Task: estimate the PET-MAD-S 1.6 (machine-learned potential) result for Pt7Al (space group Fm-3m).
Answer: GH 65.43 GPa, Young's modulus (Voigt–Reuss–Hill average) 178.9 GPa, elastic stiffness c11 290.0 GPa, elastic stiffness c12 192.3 GPa, elastic stiffness c44 79.57 GPa and Hill-averaged Poisson ratio 0.367

Q: What does r2SCAN give for Al₃Cu₂ (space group P3̄m1, no. 164) (under +2.4% shear between [112̄0] and [0001])?
A: The calculated electronic band gap is 0.0 eV.

Q: What does HISS give for ZrNbAs (space group I4/mmm) (-1.6% biaxial strain in the (001) plane)?
A: The mean atomic volume is 18 Å3/atom.

Task: estimate the HSE06 result for Ba4Zn2Bi3P (space group Cm).
Answer: volumetric mass density 6.234 g/cm³, ⟨dNN⟩ 2.962 Å, a-axis length 15.59 Å, unit cell dimension b 6.962 Å, cell parameter along the c axis 7.265 Å and lattice angle β of the conventional cell 115.4 deg